Crystal; Space group; Case; Functional; Result
LaCaAuAg; F-43m; on the lattice of SrCaAuAg; HSE06; "DOS within ~0.2 eV of E_F 0.731 states/eV per atom; mean Fermi velocity ⟨v_F⟩ 5.166 10⁵ m/s"
SrAlPdGe2; I-4m2; -; PBEsol; "DOS within ~0.2 eV of E_F 0.244 states/eV per atom; ħω_p (directional average) 4.265 eV; bare in-plane plasma frequency ω_p,ab 4.582 eV; free-carrier plasma energy in the c direction 3.545 eV; directionally averaged resistivity–mean free path product 20.28 10⁻¹⁶ Ω m²; product of resistivity and electron mean free path in the ab plane 18.02 10⁻¹⁶ Ω m²"